First-principles data

| compound | space group | system | functional | remark | result |
|---|---|---|---|---|---|
| triclinic W2O2(PO4)(P2O7) | P-1, no. 2 | (01-1) surface plane, O-terminated, with O (out of 3 O), WOP, O, 2 O (out of 3 O) and O beneath, from the bulk band edges | HSE06 | - | E_vac − E_VBM 7.96 eV |
| (001)-oriented monoclinic La6Ir2Te3Se surface | C2/m, no. 12 | terminated by a half layer of Se, with La beneath | r²SCAN+rVV10 | - | E_surf 0.98 J m-2 |
| La2O3 | - | Mg migration by the vacancy mechanism, hexagonal, on La's site, paired with a vacancy of La, charge -4 | CCSD(T) embedded in RPA+ | The guest and the vacancy have formal charges of one sign, so they may repel, and be kept together only by the definition; In earlier runs, with structures that HSE06 relaxed itself, its barrier was 1.38 eV, so r2SCAN's may not suit this or the later methods; this method missed its lab check | migration energy within the (0 0 1) plane 1.57 eV |
| CuAlCOCl4 | P-1 | (011) surface, ending in O (out of OCl) over C, Cl (out of OCl) and Cu | r²SCAN+rVV10 | - | outward displacement of the outermost O atoms relative to the slab centre 0.04 Å |
| Mg0.25Co0.75CrO4 | Cmcm, no. 63 | statistically disordered mixed crystal | HSE06 | - | computed band gap Eg 2.67 eV |
| rhombohedral Mg3V2O8 | R-3m, no. 166 | point defect Cl(O), 18h site at (0.15, 0.85, 0.58) | r²SCAN with HSE06 band edges | - | zero-phonon line for hole capture in charge state 0 2.87 eV; relaxation energy for hole capture in charge state 0 1.03 eV; average phonon energy for hole capture in charge state 0 73 meV; Huang–Rhys factor (lower bound) for hole capture in the 0 charge state 14.2; classical energy barrier for hole capture by multiphonon emission at charge 0 0.83 eV; free-to-bound emission peak (radiative hole capture, initial q = 0) 1.84 eV |
| GaN | - | Li(Ga)-Cd(Ga) complex | HSE06 | - | complex binding energy for Cd(Ga) (q = -1) + Li(Ga) (q = -1) -> (Cd(Ga)-Li(Ga)) (q = -2) (energy released on pairing) -0.13 eV; complex binding energy for Cd(Ga) (q = -1) + Li(Ga) (q = -2) -> (Cd(Ga)-Li(Ga)) (q = -3) (energy released on pairing) -0.95 eV |
| ZnSe | - | diffusion of interstitial arsenic, 1- charge state | HSE06 | In r2SCAN, at the highest saddle, a mostly filled level lies 0.18 eV above the host's conduction edge, so with that method's gap the defect may not hold this charge there | energy barrier for three-dimensional migration 0.81 eV |
| (10-11)-oriented rhombohedral Cr2(CN2)3 surface | R-3c, no. 167 | N-terminated, with CN beneath | r²SCAN | - | outward displacement of the outermost N atoms relative to the slab centre -0.12 Å |
| X2-Lu2SiO5 | C2/c | interstitial Lu | r²SCAN with HSE06 band edges | - | no. of unpaired electrons for defect charge +3 0.00; no. of unpaired electrons for defect charge +2 1; no. of unpaired electrons for defect charge 0 1; no. of unpaired electrons for defect charge -1 2 |
| (10-1)-oriented monoclinic BaCrSeO6 surface | C2, no. 5 | O-terminated, with BaCrSeO3 beneath, from the bulk band edges | HSE06 | - | conduction band minimum below the vacuum level 3.83 eV |
| orthorhombic Cs5Nb2S4Cl9 | Immm, no. 71 | point defect V(Cl), at fractional coordinates (0, 0.25, 0.13), position 8l | r²SCAN+rVV10 with HSE06 band edges | - | (+/0) charge transition level above the VBM 0.99 eV; donor ionization energy (+/0) 1.69 eV; acceptor ionization energy (0/-) 1.40 eV; (0/-) charge transition level below the CBM 1.28 eV |
| VMo2O6 | P42/mnm | - | r²SCAN+U | - | formation enthalpy -2.18 eV per atom |
| CdGaSbS | R3m | Si on Ga's site | DD-RSH-CAM | - | (+/0) charge transition level above the VBM 1.00 eV; donor ionization energy (+/0) 0.01 eV |
| Y0.25Ca0.75Mn2Ge2 | I4/mmm, no. 139 | statistically disordered mixed crystal | r²SCAN | - | average magnitude of the local Mn spin moment (atomic spheres) 3.62 μB |
| Li5ReO6 | C2/m | Zn on Li's site, site 4g at 0 0.32 0, in the growth that favours it most | r²SCAN with HSE06 band edges | further charges may be stable | energy of formation for net charge +1 with the electron chemical potential at the VBM -2.60 eV; energy of formation for net charge 0 with the electron chemical potential at the VBM 0.06 eV |
| zinc-blende InAs | F-43m | interstitial H, in the growth that favours it most | r²SCAN+rVV10 with HSE06 band edges | - | energy of defect formation with the Fermi level at the gap centre 1.42 eV |
| Cu2Zn0.375Mg0.625SiS4 | Pmn21, no. 31 | statistically disordered mixed crystal | r²SCAN | - | volume per atom 18.4 A^3/atom |
| cubic HgRh2Se4 | Fd-3m, no. 227 | point defect La(Hg) | DD-RSH-CAM | further charges may be stable | (+/0) charge transition level above the VBM 0.92 eV; donor ionization energy (+/0) 0.01 eV |
| monoclinic NaPbB5O9 | P21/c, no. 14 | point defect V(Na) | DD-RSH-CAM | further charges may be stable | acceptor ionization energy (0/-) 2.01 eV; (0/-) charge transition level below the CBM 5.84 eV |
| Sr3Mg2Cu2P4 | P-3m1 | (10-11) surface, ending in Cu over P, Sr, Mg and P | r²SCAN | - | mean in-plane tensile surface stress 0.5 N/m |
| (001)-oriented orthorhombic EuSi6 surface | Cmcm, no. 63 | terminated by a half layer of Eu, with Si beneath | r²SCAN | - | E_surf 0.76 J m-2 |
| Ga7AlP8 | F-43m | Si on Al's site, in the growth that favours it most | r²SCAN with HSE06 band edges | - | energy of defect formation with the Fermi level at the gap centre 0.16 eV |
| tetragonal CaCu4P2 | P42/mnm, no. 136 | neutral point defect V(Cu), Cu-rich | r²SCAN | - | E_f 0.53 eV |
| monoclinic MgP2O6 | C2/c, no. 15 | point defect S(O), 8f (0.08, 0.11, 0.15) | HSE06 | - | (+/0) charge transition level above the VBM 0.73 eV; donor ionization energy (+/0) 7.01 eV |
| orthorhombic Ba2YGaTe5 | Cmc21, no. 36 | point defect K(Ba), 4a site at x = 0, y = 0.13, z = 0.36, growth conditions giving the lowest defect formation energy | r²SCAN+rVV10 with HSE06 band edges | further charges may be stable | energy of formation for net charge +1 with the electron chemical potential at the VBM 1.09 eV; energy of formation for net charge 0 with the electron chemical potential at the VBM 0.90 eV; energy of formation for net charge -1 with the electron chemical potential at the VBM 1.09 eV |
| ErPtSn | P-62m | (11-21) surface, ending in 2 Pt over 2 Er | r²SCAN | - | work function Φ 3.72 eV |
| (101)-oriented monoclinic DyNi2B2 surface | C2/c, no. 15 | NiB-terminated, with Dy beneath | r²SCAN | - | outward displacement of the outermost B atoms relative to the slab centre -0.06 Å; outward displacement of the outermost Ni atoms relative to the slab centre -0.09 Å |
| (110)-oriented orthorhombic CaNiPt surface | Imma, no. 74 | NiPt-terminated, with Ca beneath and, on the other side, Ca-terminated, with NiPt beneath | r²SCAN | - | surface energy averaged over both terminations 1.46 J m-2; average of the principal surface stresses (mean of both faces, tension positive) 1.9 N/m |
| Mg2HgCdSe4 | I-42m | Mg on Cd's site, in the growth that favours it most | r²SCAN+rVV10 with HSE06 band edges | - | energy of formation for net charge +2 with the electron chemical potential at the VBM 0.40 eV; energy of formation for net charge 0 with the electron chemical potential at the VBM 0.02 eV |
| RbSn2(PO4)3 | R-3 | N on O's site, site 18f at 0.09 0.86 0.7, in the growth that favours it most | r²SCAN with HSE06 band edges | - | energy of defect formation with the Fermi level at the gap centre 2.69 eV |
| (110)-oriented monoclinic CuTaO3 surface | C2/m, no. 12 | O-terminated, with O and Cu beneath, from the bulk band edges | r²SCAN | - | E_vac − E_VBM 5.92 eV |